Computed values

DFT-PBEsol predicts that Ba2TiHfO6 in Fm-3m has an atomic volume of 13.4 A^3/atom.
PET-OMat-S (machine-learned potential) predicts that Mo3Ag in Pm-3n has an atomic volume of 16.0 A^3/atom.
DFT-PBE predicts that Ga5AlP6 in P3m1 (ε_biax = +0.5% in the (0001) plane) (remark: doubtful) has a static relative permittivity of 12.3.
DFT (r2SCAN) predicts that a 2D sheet of Bi2SSeTe (in-plane εxx = εyy = -0.75%) (remark: doubtful) has an ionization potential (IP) of 6.13 eV.
DFT-PBEsol predicts that ZnV2O6 in C2 (+1.5% biaxial strain in the (001) plane) (remark: doubtful: the k-points may have missed a band edge, or a crossing of bands) has an electron effective mass of 4.09 m0.
MACE-MPA-0+D3(BJ) (machine-learned potential) gives TiSiO4 in P63mc (+1% biaxial strain in the (0001) plane) an atomic volume of 20.9 A^3/atom.
EAM (force field) predicts that WMoAl10 in P312 has a G_VRH of 20.88 GPa, a VRH Young's modulus of 56.91 GPa, a C11 of 107.6 GPa, a C12 of 60.94 GPa, a C13 of 45.22 GPa and a C33 of 106.8 GPa.
DFT-PBE predicts that TbHoCoGe2 in C2/m has a formation energy per atom of -0.75 eV per atom.
DFT-PBEsol predicts that Ca3BiCl3 in Pm-3m (remark: without LO-TO splitting) has a top zone-centre optical mode of 257 cm-1.
DFT-PBEsol predicts that RbGe2AsBr2 in P-6m2 (remark: doubtful: the gap is so narrow that the bands may be crossed or inverted) has a computed energy band gap of 0.05 eV.
DFT-PBE gives In3AlP2As2 in R3m (uniaxial strain ε = -1.5% along [1-100]) an average lateral strain of 0.395 %.
DFT-PBE predicts that LaNiO3 in Pm-3m has an electronic density of states near the Fermi level (within about 0.2 eV) of 0.246 states/eV per atom.